Q: What does r2SCAN meta-GGA give for the 24 In atoms in In-Ga-Zn oxide (amorphous, 2:3:1 metal atomic ratio) (undefected host, quenched structure no. 4) (remark: not checked against measurements; a learned potential made the glass)?
A: The mean In 1s core-level binding-energy shift in the initial-state approximation for the 17 sites bonded to 5 O, with respect to the mean of all In sites is 0.02 eV and the mean In 1s core-level binding-energy shift in the initial-state approximation for the 6 sites bonded to 6 O, with respect to the mean of all In sites is -0.06 eV.